{"compound": "CGeSn6", "space_group": "P3m1, no. 156", "system": "-1.2% biaxial strain in the (0001) plane", "method": "HSE06", "calculated bandgap [eV]": 0.0}
{"compound": "NbS3Se3W2", "space_group": "Cm, no. 8", "method": "HSE06+D3(BJ)", "calculated bandgap [eV]": 0.0}